DFT (r2SCAN) run on Lu3Os (Pnma) finished: bulk modulus K = 78 GPa
DFT (r2SCAN) run on VFeAs2 (P2_1/m) finished: bulk modulus K = 96 GPa
r2SCAN+rVV10 run on Sr7Bi3O2 (I4/mmm) finished: bulk modulus K = 40 GPa
DFT (r2SCAN) run on Zr3Al3C (Fd-3m) finished: bulk modulus K = 135 GPa
r2SCAN+rVV10 run on BaTeS3 (Pnma) finished: bulk modulus K = 31 GPa
DFT (r2SCAN) run on Sr4SbAsO (I4mm) finished: bulk modulus K = 45 GPa
DFT (r2SCAN) run on ScTiN2 (I4_1/amd) finished: bulk modulus K = 252 GPa
DFT (r2SCAN) run on Cu2HgSnTe3S (Cm) finished: bulk modulus K = 52 GPa
DFT (r2SCAN) run on LaCoNiAs2 (P4/nmm) finished: bulk modulus K = 130 GPa
DFT (r2SCAN) run on Ac4BiTe3 (I4/mmm) finished: bulk modulus K = 53 GPa
r2SCAN+rVV10 run on Ge2SeS (P-1) finished: bulk modulus K = 29 GPa
r2SCAN+U run on RbYMnWO6 (P2_1) finished: bulk modulus K = 70 GPa
r2SCAN+rVV10 run on Ge2SeS2 (Cc) finished: bulk modulus K = 12 GPa
r2SCAN+rVV10 run on La10Sn4O3 (I4/mmm) finished: bulk modulus K = 71 GPa
r2SCAN+rVV10 run on GaSiO3 (C2/c) finished: bulk modulus K = 137 GPa
r2SCAN+rVV10 run on K5ThF9 (Cmc21) finished: bulk modulus K = 35 GPa